Task: estimate the GGA-PBEsol result for TaNiAs (P63/mmc).
Answer: density 12.22 g/cm³, mean distance to the nearest neighbour 2.396 Å, lattice constant a 3.817 Å, lattice constant c 6.775 Å and mean distance from the Ta site to its 12 nearest neighbours 2.780 Å

Q: What does GGA-PBEsol give for InTl2 intermetallic (I4/mmm)?
A: The density is 10.53 g/cm³, the mean distance to the nearest neighbour is 3.346 Å, the lattice constant a is 3.346 Å, the lattice constant c is 14.75 Å and the mean distance from the Tl site to its 13 nearest neighbours is 3.510 Å.